DFT results

Mn4Co3(10-11) slab [R-3], terminated by half a layer of Mn, with Mn and Co beneath; DFT-r2SCAN; surface energy σ: 2.45 J/m^2
GeS2 (germanium(IV) sulfide) [P4_2/nmc], N_{S}; r²SCAN+rVV10 with HSE06 band edges; full width at half maximum of the emission band at 300 K for electron capture at charge 0: 0.43 eV
BaZrSiO5(100) slab [C2/c], O-terminated, with O and BaZrSiO beneath; DFT-r2SCAN; occupied surface-state energy relative to the VBM: 0.24 eV; mean in-plane tensile surface stress: 2.4 N/m
YInF6 [Fm-3m], S_{F}; r²SCAN with HSE06 band edges (remark: further charges may be stable); 300 K emission peak width (FWHM) for capture of a VBM hole by the -1 charge state: 0.73 eV
AlSe [P-6m2]; r²SCAN+rVV10; monolayer thickness t (top to bottom atomic plane): 4.87 Å; relaxation strain of the exfoliated layer: 0.0 %; centre-to-centre layer separation in the crystal: 8.22 Å; nearest atom-pair distance across the interlayer gap: 3.99 Å
ordered Mg0.25Hg0.75Se(001) slab [I-42m], terminated by half a layer of Hg, with 2 Se beneath; r²SCAN+rVV10; surface energy σ: 0.27 J/m^2
MgZrO3 (magnesium zirconium trioxide) [R3c], (11-20)-oriented surface, terminated by half a layer of O, with O, half a layer of O and Mg2Zr2 beneath, from the bulk band edges; DFT-HSE06; conduction band minimum below the vacuum level: 1.73 eV
Ag3Ga2AlSe6(105) slab [I-4], Ag-terminated, with Se, Ag, AlSe, Se, GaSe, Ag, Se, Ag and AlSe beneath, from the bulk band edges; DFT-r2SCAN; conduction band minimum below the vacuum level: 4.54 eV
Sr3P6O6N8 [P-3]; r²SCAN with HSE06 band edges; n-type doping limit below the CBM: 2.30 eV
Li2CdSiS4 [Pmn2_1], N_{S}, at (0, 0.69, 0.34), Wyckoff 2a; DFT-HSE06; (2+/+) defect level above the top of the valence band: 0.58 eV; (2+/+) defect level below the bottom of the conduction band: 3.28 eV; (+/0) defect level above the top of the valence band: 0.64 eV; (+/0) defect level below the bottom of the conduction band: 3.22 eV; (0/-) defect level above the top of the valence band: 1.22 eV; (0/-) defect level below the bottom of the conduction band: 2.65 eV
Y3GaC(210) slab [Pm-3m], Y2C-terminated, with YGa beneath; DFT-r2SCAN; electron work function: 2.83 eV
Y3ZrO6(01-12) slab [R-3], terminated by O (out of YO2), with Y, O, Y (out of YO) and 2 O beneath and, on the other side, terminated by O (out of YO), with YO (out of YO2) and YO2 beneath; DFT-r2SCAN; isotropic part of the mean tensile surface stress: 1.0 N/m